Simulation summary

compound, case, functional, remark, result
anatase TiO2(001) hydroxylated to 4.7 terminal OH groups/nm², "N atom (bonded to 2 C and Si, and to Ti of the surface) of intact adsorbed SiMe3(NMe2), adsorbed at an areal density of 0.78/nm²", r2SCAN ΔSCF on r2SCAN+rVV10 geometries, "not checked against measurements; the real surface's full reconstruction is left out; at best metastable, as a reacted form is lower", core-level N 1s binding-energy shift (relative to N bonded to 2 C and Si in gaseous SiMe3(NMe2)) 0.38 eV; initial-state part of the N 1s shift (relative to N bonded to 2 C and Si in gaseous SiMe3(NMe2)) 2.05 eV; final-state (screening) part of the N 1s shift (relative to N bonded to 2 C and Si in gaseous SiMe3(NMe2)) -1.67 eV
gaseous HfCl4(OH2), name: aquatetrachlorohafnium, ωB97X-D3(BJ), -, Hirshfeld charge on the Hf atom 0.59 e; least positive Hirshfeld charge on one Cl atom -0.22 e; most positive Hirshfeld charge on one Cl atom -0.19 e; Hirshfeld charge on the aqua ligand 0.22 e
an isolated pair of neutral Ar and As atoms, "lowest electronic state found, relative to the separate atoms", scalar-relativistic MP2, not checked against measurements, interaction energy (0.9 Å apart) 162.2 eV; interaction energy (1 Å apart) 109.4 eV; interaction energy (1.1 Å apart) 73.48 eV; interaction energy (1.2 Å apart) 49.12 eV; interaction energy (1.3 Å apart) 32.89 eV; interaction energy (1.4 Å apart) 22.20 eV
"hexafluoroacetylacetone (enol) adsorbed on Si0.5Ge0.5(100)-(2×1), with one Cl on each dimer atom", "coverage 0.82 per nm², intact", RPBE-D3//r2SCAN+rVV10, not checked against measurements; one random arrangement of the alloy, adsorption energy (negative if bound) -0.29 eV